Simulation summary

diamond cubic Si (space group Fd-3m), S on Si's site, charge +1, 1 unpaired electron by r2SCAN -> minimum principal value of the onsite force-constant tensor Φ$_{ii}$ of the sulfur atom 4.4 eV/Å², on-site IFC of S (intermediate axis) 4.4 eV/Å², on-site IFC of S (stiffest axis) 6.6 eV/Å²
MgO (magnesium oxide), S at the O position, neutral charge state by HSE06 -> isotropic on-site force constant of S 20.7 eV/Å²